{"compound": "tetragonal ScTa2Ru3", "space_group": "P4/mmm", "system": "cell parameters taken from LaTa2Ru3", "method": "DFT (r2SCAN)", "near-Fermi-level density of states (DOS, window half-width ≈ 0.2 eV) [states/eV per atom]": 0.634, "direction-averaged Drude plasma frequency [eV]": 3.602, "basal-plane Drude plasma energy ħω_p [eV]": 3.172, "Drude plasma frequency for light polarized along c [eV]": 4.335, "ρ0λ averaged over transport directions [10⁻¹⁶ Ω m²]": 15.18, "ρλ perpendicular to the c-axis [10⁻¹⁶ Ω m²]": 23.19}
{"compound": "monoclinic Ba3Zn2P4", "space_group": "C2/m", "method": "vdW-DF3-opt2", "V/N [Å^3/atom]": 25.4}